Calculated properties

single gas-phase pair of neutral F and Nb atoms, energies in the center-of-mass system, collision at zero impact parameter, lowest state found
functional: scalar-relativistic MP2
remark: not checked against measurements
distance of closest approach at 1 eV: 1.371 Å
distance of closest approach at 3 eV: 1.330 Å
distance of closest approach at 10 eV: 1.228 Å
distance of closest approach at 30 eV: 1.069 Å
distance of closest approach at 100 eV: 0.851 Å
distance of closest approach at 300 eV: 0.659 Å

single gas-phase pair of neutral B and La atoms, energies in the center-of-mass system, collision at zero impact parameter, lowest state found
functional: scalar-relativistic ωB97M-V
remark: not checked against measurements
distance of closest approach at 1000 eV: 0.4142 Å
distance of closest approach at 3000 eV: 0.2611 Å

an isolated pair of neutral Al and Cd atoms, lowest electronic state found, head-on collision, by centre-of-mass energy
functional: scalar-relativistic ωB97M-V
remark: not checked against measurements
distance of closest approach at 1000 eV: 0.528 Å
distance of closest approach at 3000 eV: 0.3574 Å

single gas-phase pair of neutral B and C atoms, energies in the center-of-mass system, collision at zero impact parameter, lowest state found
functional: scalar-relativistic LDA
remark: not checked against measurements
distance of closest approach at 1000 eV: 0.1763 Å
distance of closest approach at 3000 eV: 0.0877 Å

single gas-phase pair of neutral Cl and La atoms, energies in the center-of-mass system, collision at zero impact parameter, lowest state found
functional: scalar-relativistic ωB97M-V
remark: not checked against measurements
distance of closest approach at 1 eV: 1.849 Å
distance of closest approach at 3 eV: 1.787 Å
distance of closest approach at 10 eV: 1.641 Å
distance of closest approach at 30 eV: 1.426 Å
distance of closest approach at 100 eV: 1.135 Å
distance of closest approach at 300 eV: 0.851 Å

single gas-phase pair of neutral H and Co atoms, energies in the center-of-mass system, collision at zero impact parameter, lowest state found
functional: scalar-relativistic Hartree-Fock
remark: not checked against measurements
distance of closest approach at 3 eV: 1.085 Å
distance of closest approach at 10 eV: 0.847 Å
distance of closest approach at 30 eV: 0.623 Å
distance of closest approach at 100 eV: 0.4252 Å
distance of closest approach at 300 eV: 0.2827 Å
distance of closest approach at 1000 eV: 0.155 Å

single gas-phase pair of neutral Si and Y atoms, energies in the center-of-mass system, collision at zero impact parameter, lowest state found
functional: scalar-relativistic PBE0
remark: not checked against measurements
distance of closest approach at 1000 eV: 0.516 Å
distance of closest approach at 3000 eV: 0.3403 Å

single gas-phase pair of neutral Lu and Bi atoms, energies in the center-of-mass system, collision at zero impact parameter, lowest state found
functional: scalar-relativistic ωB97M-V
remark: not checked against measurements; lacks spin-orbit coupling, which matters here
distance of closest approach at 1 eV: 2.167 Å
distance of closest approach at 3 eV: 2.058 Å
distance of closest approach at 10 eV: 1.848 Å
distance of closest approach at 30 eV: 1.594 Å
distance of closest approach at 100 eV: 1.294 Å

an isolated pair of neutral Na and Mn atoms, lowest electronic state found, head-on collision, by centre-of-mass energy
functional: scalar-relativistic r2SCAN
remark: not checked against measurements
distance of closest approach at 1000 eV: 0.4135 Å
distance of closest approach at 3000 eV: 0.2655 Å

single gas-phase pair of neutral Mg and Kr atoms, energies in the center-of-mass system, collision at zero impact parameter, lowest state found
functional: scalar-relativistic r2SCAN
remark: not checked against measurements
distance of closest approach at 1 eV: 2.439 Å
distance of closest approach at 3 eV: 2.016 Å
distance of closest approach at 10 eV: 1.635 Å
distance of closest approach at 30 eV: 1.317 Å
distance of closest approach at 100 eV: 0.965 Å
distance of closest approach at 300 eV: 0.708 Å

an isolated pair of neutral Si and Ga atoms, lowest electronic state found, head-on collision, by centre-of-mass energy
functional: scalar-relativistic r2SCAN
remark: not checked against measurements
distance of closest approach at 1000 eV: 0.4727 Å
distance of closest approach at 3000 eV: 0.3151 Å

an isolated pair of neutral Nb and Os atoms, lowest electronic state found, head-on collision, by centre-of-mass energy
functional: scalar-relativistic r2SCAN
remark: not checked against measurements; lacks spin-orbit coupling, which matters here
distance of closest approach at 1 eV: 1.640 Å
distance of closest approach at 3 eV: 1.600 Å
distance of closest approach at 10 eV: 1.506 Å
distance of closest approach at 30 eV: 1.361 Å
distance of closest approach at 100 eV: 1.153 Å

single gas-phase pair of neutral Ti and Ga atoms, energies in the center-of-mass system, collision at zero impact parameter, lowest state found
functional: scalar-relativistic ωB97M-V
remark: not checked against measurements
distance of closest approach at 1000 eV: 0.525 Å
distance of closest approach at 3000 eV: 0.3642 Å

an isolated pair of neutral He and Sr atoms, lowest electronic state found, head-on collision, by centre-of-mass energy
functional: scalar-relativistic ωB97M-V
remark: not checked against measurements
distance of closest approach at 1 eV: 1.998 Å
distance of closest approach at 3 eV: 1.620 Å
distance of closest approach at 10 eV: 1.269 Å
distance of closest approach at 30 eV: 0.950 Å
distance of closest approach at 100 eV: 0.647 Å
distance of closest approach at 300 eV: 0.4362 Å

single gas-phase pair of neutral P and Zr atoms, energies in the center-of-mass system, collision at zero impact parameter, lowest state found
functional: scalar-relativistic r2SCAN
remark: not checked against measurements; r2SCAN's free Zr atom has a configuration that isn't the lowest in CCSD(T)
distance of closest approach at 1 eV: 1.725 Å
distance of closest approach at 3 eV: 1.663 Å
distance of closest approach at 10 eV: 1.513 Å
distance of closest approach at 30 eV: 1.296 Å
distance of closest approach at 100 eV: 1.029 Å

single gas-phase pair of neutral O and Sn atoms, energies in the center-of-mass system, collision at zero impact parameter, lowest state found
functional: scalar-relativistic LDA
remark: not checked against measurements
distance of closest approach at 1 eV: 1.384 Å
distance of closest approach at 3 eV: 1.351 Å
distance of closest approach at 10 eV: 1.266 Å
distance of closest approach at 30 eV: 1.125 Å
distance of closest approach at 100 eV: 0.898 Å
distance of closest approach at 300 eV: 0.675 Å